Calculated properties

| compound | symmetry | functional | small-sphere absorption in water over the 400–700 nm range [μm²/μm³] | small-sphere absorption in water over the 700–1350 nm range [μm²/μm³] |
|---|---|---|---|---|
| monoclinic Sc₂RuSn₂ | C2/m, No. 12 | DFT-r2SCAN | 15 | 5.1 |